First-principles data

Q: What does PBE+D3(BJ) give for the (100) face of ordered In0.8Al0.2P (space group I-4, tetragonal) (18.5 Å thin film)?
A: The CBM depth below vacuum is 3.4 eV.

Q: What does PBE give for an ultrathin sheet of BiAs2Sb3Se4Te5 (remark: doubtful)?
A: The CBM depth below vacuum is 4.3 eV.

Q: What does LDA give for an ultrathin sheet of skippenite (Bi2Se2Te) (space group R-3m, rhombohedral) (2L)?
A: The CBM depth below vacuum is 5.1 eV.

Task: estimate the PBEsol result for the (010) surface of Cd2SnO4 (space group Pbam) (10.0 Å film).
Answer: CBM depth below vacuum 5.3 eV

Measurements on SiO2 (phase not stated) find an electron affinity of 0.9 eV.
Task: estimate the r2SCAN result for the (0001) face of alpha-quartz silicon(IV) oxide (5.5 Å thin film).
Answer: CBM depth below vacuum 4.6 eV

Q: What does PBEsol give for the (11-20) face of B2NP (space group R3m, rhombohedral) (8.7 Å thin film)?
A: The CBM depth below vacuum is 4.7 eV.

Task: estimate the PBE result for an ultrathin sheet of Bi3Sb3SeS2Te6 (remark: doubtful).
Answer: CBM depth below vacuum 4.0 eV

In the lab, AlN (P63mc) shows an electron affinity of 1.9 eV.
Q: What does r2SCAN give for the (10-10) face of wurtzite aluminium nitride (space group P63mc, hexagonal) (10.8 Å thin film)?
A: The CBM depth below vacuum is 2.6 eV.